Calculated properties

Within r2SCAN+rVV10, a surface Si atom (bonded to 3 Co and 2 Si, and to Cl and Zr of the adsorbate; level with the adsorbate-free surface's top heavy atom; one of 2 alike) beside intact adsorbed ZrCl4 on bare CoSi2(111) slab whose topmost trilayer is Si–Co–Si (coverage 0.91 per nm²) (remark: at best metastable, as a reacted form is lower) is found to have a length of the shortest silicon–cobalt bond of 2.24 Å, a maximum bond distance r_max(Si–Co) of 2.28 Å, a minimum bond distance r_min(Si–Si) of 2.56 Å, a d_max(Si–Si) of 2.58 Å, a r(Si_surf–Cl_ads) of 2.31 Å and a r(Si_surf–Zr_ads) of 3.01 Å.